Simulation summary

[PBE0-1/3] LaAgAu3In (space group R3m) (remark: doubtful: it includes the strain energy of another functional's geometry): energy of mixing from LaAg4In and LaAu4In in the F-43m structure = -20.63 meV/atom
[r2SCAN] LaAg2Au2In (space group Imm2, #44) (remark: doubtful: the cell and its end members may not have kept one structure): energy of mixing from LaAg4In and LaAu4In in the F-43m structure = -32.91 meV/atom
[PBE0-1/3] LaAg3AuIn (space group R3m, #160) (remark: doubtful: it includes the strain energy of another functional's geometry): energy of mixing from LaAg4In and LaAu4In in the F-43m structure = -20.44 meV/atom